Calculated properties

With r2SCAN, we obtain for hexagonal PdMg2Si (space group P63/mmc, #194) an orbital-resolved DOS at EF for Pd 4d (eV⁻¹ per Pd atom) of 0.17 and an orbital-resolved DOS at EF for Si 3p (eV⁻¹ per Si atom) of 0.53.
With r2SCAN, we obtain for tetragonal Mg5Si3 (space group P4/ncc, #130) an orbital-resolved DOS at EF for Si 3p (eV⁻¹ per Si atom) of 0.41.
With r2SCAN, we obtain for LaPd3Al5 (space group Cmcm) an orbital-resolved DOS at EF for La 5d (eV⁻¹ per La atom) of 0.76, an orbital-resolved DOS at EF for La 4f (eV⁻¹ per La atom) of 0.095, an orbital-resolved DOS at EF for Pd 4d (eV⁻¹ per Pd atom) of 0.15 and an orbital-resolved DOS at EF for Al 3p (eV⁻¹ per Al atom) of 0.31.
With r2SCAN, we obtain for TaCoRhGa (space group F-43m) an orbital-resolved DOS at EF for Ta 5d (eV⁻¹ per Ta atom) of 0.27, an orbital-resolved DOS at EF for Co 3d (eV⁻¹ per Co atom) of 0.10, an orbital-resolved DOS at EF for Rh 4d (eV⁻¹ per Rh atom) of 0.11, an orbital-resolved DOS at EF for Ga 4s (eV⁻¹ per Ga atom) of 0.003 and an orbital-resolved DOS at EF for Ga 4p (eV⁻¹ per Ga atom) of 0.057.
Calculations on orthorhombic Ti3Mn5Ca8O23 (space group Pmm2, #25) with r2SCAN+U yield an orbital-resolved DOS at EF for Ca 3d (eV⁻¹ per Ca atom) of 0.001, an orbital-resolved DOS at EF for Mn 3d (eV⁻¹ per Mn atom) of 0.17, an orbital-resolved DOS at EF for Ti 3d (eV⁻¹ per Ti atom) of 0.006 and an orbital-resolved DOS at EF for O 2p (eV⁻¹ per O atom) of 0.017.
With r2SCAN, we obtain for MnPd4Al3 (space group R-3m) an orbital-resolved DOS at EF for Mn 3d (eV⁻¹ per Mn atom) of 0.27, an orbital-resolved DOS at EF for Pd 4d (eV⁻¹ per Pd atom) of 0.19 and an orbital-resolved DOS at EF for Al 3p (eV⁻¹ per Al atom) of 0.32.
Calculations on monoclinic La6GeP2Te3 (space group C2/m, #12) with r2SCAN+rVV10 yield an orbital-resolved DOS at EF for La 5d (eV⁻¹ per La atom) of 0.60, an orbital-resolved DOS at EF for La 4f (eV⁻¹ per La atom) of 0.076, an orbital-resolved DOS at EF for Ge 4s (eV⁻¹ per Ge atom) of 0.002, an orbital-resolved DOS at EF for Ge 4p (eV⁻¹ per Ge atom) of 0.14, an orbital-resolved DOS at EF for P 3p (eV⁻¹ per P atom) of 0.054 and an orbital-resolved DOS at EF for Te 5s (eV⁻¹ per Te atom) of 0.002.
Calculations on low-temperature phase MnBi (space group P63/mmc) with r2SCAN yield an orbital-resolved DOS at EF for Mn 3d (eV⁻¹ per Mn atom) of 0.29, an orbital-resolved DOS at EF for Bi 6s (eV⁻¹ per Bi atom) of 0.013 and an orbital-resolved DOS at EF for Bi 6p (eV⁻¹ per Bi atom) of 0.34.